DFT results

MgHgS2 (Pmc2_1), (010) slab, 21.0 Å thick film / DFT (PBEsol) / surface energy 0.24 J/m2